DFT (PBEsol) gives a (11-20)-oriented GaVC2 surface (No. 186) (8.3 Å thick film) an ionisation energy of 4.54 eV. DFT (PBEsol) predicts that a slab cut parallel to the (010) plane of PbCO$_{3}$ (film thickness ~8 Å) has an ionisation energy of 6.85 eV. DFT (PBEsol) gives the (100) face of ordered Ga$_{0.8}$Al$_{0.2}$N (I$\bar{4}$) (film 7.1 angstroms in thickness) an ionisation energy of 5.77 eV. PBE+D3(BJ) gives a two-dimensional crystal of ordered In$_{0.5}$Ga$_{0.5}$Se$_{0.5}$Te$_{0.5}$ (R3m) (2-layer stack) (remark: doubtful) an ionisation energy of 4.84 eV. DFT (PBEsol) predicts that a sheet of MgSn4GeO6 (remark: doubtful) has an ionisation energy of 5.31 eV. DFT (LDA) predicts that a two-dimensional crystal of γ-InSe (R3m) (3-layer stack) has an ionisation energy of 5.54 eV. DFT (LDA) gives the (10$\bar{1}$0) face of InN (film 9.2 angstroms in thickness) an ionisation energy of 5.35 eV. DFT (LDA) gives a sheet of LaNbN2Cl2 (R3m) (2 layers) (remark: doubtful) an ionisation energy of 7.24 eV. RPBE gives the (11-20) surface of GaBP2 (P3m1) (3.5 Å film) an ionisation energy of 5.50 eV. PBE+D3(BJ) gives a two-dimensional crystal of MgSbSe$_{3}$ (R$\bar{3}$) (3-layer stack) an ionisation energy of 5.89 eV. RPBE gives the (11$\bar{2}$0) face of β-KBiS$_{2}$ (film 12.3 angstroms in thickness) an ionisation energy of 4.26 eV. HSE06@PBE gives the (11$\bar{2}$0) face of ordered In$_{0.5}$Ga$_{0.25}$Al$_{0.25}$P (P3m1) (film 8.1 angstroms in thickness) an ionisation energy of 5.93 eV. DFT (PBE) gives the (001) face of ZnSnO$_{3}$ (C2/m) (film 5.9 angstroms in thickness) an ionisation energy of 7.58 eV. DFT (PBE) gives a two-dimensional crystal of In$_{2}$Ga$_{4}$SeS$_{5}$ an ionisation energy of 6.07 eV. DFT (PBEsol) gives the (001) face of NaCl-type SrS (film 17.9 angstroms in thickness) an ionisation energy of 4.58 eV. r2SCAN+D4 gives a two-dimensional crystal of CdCl$_{2}$ (R$\bar{3}$m) (2-layer stack) an ionisation energy of 8.36 eV. RPBE gives the (11-20) surface of Sn2PbSeTe2 (P3m1) (6.6 Å film) an ionisation energy of 4.26 eV. DFT (LDA) gives the (110) face of CdTe (film 14.0 angstroms in thickness) an ionisation energy of 5.35 eV. In experiments on the (110) surface of CdTe (F-43m), the ionisation energy is 5.78 eV ((110) face, photothreshold). PBE+D4 gives a slab cut parallel to the (11$\bar{2}$0) plane of ordered AlP$_{0.25}$As$_{0.5}$Sb$_{0.25}$ (roughly 8 angstroms thick, using the ordered phase's crystallographic axes, outermost antimony atoms replaced by bismuth) an ionisation energy of 5.09 eV. PBEsol+D3 predicts that the (11$\bar{2}$0) face of CuPt-ordered GaP$_{0.5}$As$_{0.5}$ (film 5.9 angstroms in thickness) has an ionisation energy of 5.17 eV. HSE06@PBE predicts that a two-dimensional crystal of GeS$_{2}$ (P4$_{2}$/nmc) (4-layer stack) has an ionisation energy of 6.34 eV. DFT (PBEsol) gives the (110) surface of CsCl-type RbI (Pm-3m) (12.3 Å film) an ionisation energy of 4.97 eV. In the lab, RbI (Fm-3m) shows an ionisation energy of 7.3 eV (photoemission threshold). PBEsol+D3(BJ) gives a sheet of MgSn5O6 (Pmm2) (2 layers) (remark: doubtful) an ionisation energy of 4.64 eV. rev-vdW-DF2 predicts that a two-dimensional crystal of Janus SnSSe (P3m1) (2-layer stack) (remark: doubtful) has an ionisation energy of 6.54 eV.